tetragonal potassium hydrogen fluoride, +0.75% axial strain in the [100] direction by DFT (PBE) => E(ε) − E(0) 0.000 meV/atom, tension-positive uniaxial stress 0.247 GPa
HfTi3O8 [Cm], +2.4% shear strain between [001] and [010] by GFN1-xTB (tight binding) => E(ε) − E(0) 0.735 meV/atom, τ 1.060 GPa
Ba2HgZnO4 [P4/mmm, tetragonal], -2% biaxial strain parallel to (001) by DFT (PBE) => E(ε) − E(0) 7.044 meV/atom, average in-plane stress (tensile positive) -2.902 GPa
YCu4Al8 [I4/mmm, tetragonal], -3% axial strain in the [110] direction by PET-OMAD-S (machine-learned potential) => E(ε) − E(0) 6.404 meV/atom, tension-positive uniaxial stress -4.729 GPa
RbCd4As3 [R-3m], +2% biaxial strain in the (0001) plane, other dimensions held by DFT (LDA) => E(ε) − E(0) 7.650 meV/atom, average in-plane stress (tensile positive) 2.317 GPa
PbSnTe2 [P4/mmm, tetragonal], +0.8% axial strain in the [001] direction by vdW-DF-cx => E(ε) − E(0) 0.811 meV/atom, tension-positive uniaxial stress 0.926 GPa
SrCd2Sb2 [P-3m1, trigonal], +0.75% biaxial strain parallel to (10-10) by PET-OMat-S (machine-learned potential) => E(ε) − E(0) 0.707 meV/atom, average in-plane stress (tensile positive) 0.483 GPa
LiAg3 [P6_3/mmc, hexagonal], +2% biaxial strain parallel to (0001) by MS2 (remark: doubtful: it includes the strain energy of another functional's geometry) => E(ε) − E(0) 3.458 meV/atom
BaPb [Cmcm, orthorhombic], +1.6% (001) biaxial strain, out-of-plane dimension fixed by MACE-MPA-0 (machine-learned potential) => E(ε) − E(0) 3.716 meV/atom, average in-plane stress (tensile positive) 0.845 GPa
MgCd2ZnO4 [P3m1], +2.4% biaxial strain in the (10-10) plane by DFT (PBE) => E(ε) − E(0) 7.170 meV/atom, average in-plane stress (tensile positive) 3.269 GPa
ScBi2GaO6 [R3], -1.5% uniaxial strain along [0001] by DFT (PBEsol) => E(ε) − E(0) 1.400 meV/atom, tension-positive uniaxial stress -2.043 GPa
ordered Ge2.5Si0.5N4 [F-43m, cubic], -1% biaxial strain parallel to (001) by DFT (PBEsol) => E(ε) − E(0) 2.802 meV/atom, average in-plane stress (tensile positive) -4.624 GPa
Hf4CN3 [R-3m, rhombohedral], [0001] axis strained by +3%, remaining dimensions unchanged by DFT (PBEsol) (remark: doubtful) => E(ε) − E(0) 14.69 meV/atom
ordered Ga0.5Al0.5Bi [P-4m2, tetragonal], +2% axial strain in the [001] direction by RPBE => E(ε) − E(0) 1.572 meV/atom, tension-positive uniaxial stress 0.730 GPa
CoNiSi2 [Pmm2, orthorhombic], +4.5% shear, axes [001] and [010] by PET-OMat-S (machine-learned potential) => E(ε) − E(0) 9.154 meV/atom, τ 5.707 GPa
Sb2Se2Te [R-3m], +2% biaxial strain in the (0001) plane, other dimensions held by r2SCAN+rVV10 => E(ε) − E(0) 7.468 meV/atom, average in-plane stress (tensile positive) 2.025 GPa
ordered Ge1.5Si1.5N4 [R3, rhombohedral], +1.5% axial strain in the [0001] direction by MACE-MPA-0 (machine-learned potential) => E(ε) − E(0) 2.801 meV/atom, tension-positive uniaxial stress 5.511 GPa
AuIn2Sn2 [C2/c, monoclinic], +2.4% axial strain in the [001] direction by DFT (PBE) (remark: doubtful) => E(ε) − E(0) 1.557 meV/atom
Ga3NO3 [P6_3/m, hexagonal], +1% biaxial strain parallel to (0001) by DFT (PBEsol) => E(ε) − E(0) 2.058 meV/atom, average in-plane stress (tensile positive) 2.717 GPa
MgZnO2 [Cm], -0.75% biaxial strain in the (001) plane by rigid-ion Morse (force field) => E(ε) − E(0) 0.642 meV/atom, average in-plane stress (tensile positive) -1.167 GPa
HgZnSn2O6 [R3], +2.4% biaxial strain in the (0001) plane by optB88-vdW => E(ε) − E(0) 13.35 meV/atom, average in-plane stress (tensile positive) 6.677 GPa
brookite titania, +1.6% biaxial strain parallel to (010) by GFN1-xTB (tight binding) => E(ε) − E(0) 3.655 meV/atom, average in-plane stress (tensile positive) 3.715 GPa
GaAlSeS [P3m1, trigonal], -1.2% biaxial strain parallel to (0001) by PBE+D3(BJ) => E(ε) − E(0) 2.763 meV/atom, average in-plane stress (tensile positive) -1.550 GPa
GeSb2S4, two-dimensional structure, biaxially strained in plane by -0.5% by rev-vdW-DF2 => E(ε) − E(0) 0.467 meV/atom, mean in-plane 2D stress (positive = tensile) -0.671 N/m